Simulation summary

| Formula | Symmetry | Case | Method | Volume [Å³ per atom] |
|---|---|---|---|---|
| Zr₂TeSeS₂ | P2/m, No. 10 | 2/2 superlattice | rev-vdW-DF2 | 25.3 |
| MgZnS2 | P3m1 | 2 + 2 superlattice | CHGNet 0.3.0 (machine-learned potential) | 21.6 |